| Crystal | Symmetry | Case | Functional | Remark | Net spin moment (charge +2) [μB] |
|---|---|---|---|---|---|
| polar orthorhombic HfO₂ | Pca2₁, no. 29 | titanium at the hafnium position adjacent to silicon at the hafnium position (TiHf–SiHf) | DFT-HSE06 | the host may rearrange around Si_Hf–Ti_Hf(+2) | 2 |